barium lead tin oxide (BaPbSn2O6) (space group Amm2, No. 38), biaxially strained by -1% in the (001) plane | r²SCAN | mean electron effective mass 0.26 electron masses
hafnium tungsten vanadium oxide (HfWV2O8) (space group P2, No. 3) | GGA-PBE | density of states within about 0.4 eV of the Fermi level 0.535 states/eV per atom | spin polarisation near the Fermi level 86.61 % | largest spin moment on one atom 1.481 μB
ordered In0.25Ga0.75Te0.25Se0.75 (space group P3m1, No. 156) | PET-OMAD-S+D3(BJ) (machine-learned potential) | formation energy -0.4 eV per atom
CdHgPCl (space group Pmm2), -1.2% biaxial strain in the (010) plane | r²SCAN+rVV10 (remark: doubtful) | hole mass (harmonic mean over directions) 0.478 m_e